compound	system	method	Ga(central)–P(leaving) Wiberg index	central Ga atomic charge (IAO) [e]	IAO-derived partial atomic charge on the P being displaced [e]
TS2 of Ga–P bond oxidation by H2O2(aq), Ga(OH)2(H2O)–PH2 model cluster of GaP	no further explicit waters, etchant at 1 mol/L, multistep oxidation; at this point: 3 H transfers	ωB97M-V/SMD//B3LYP-D4	0.77	1.15	-0.05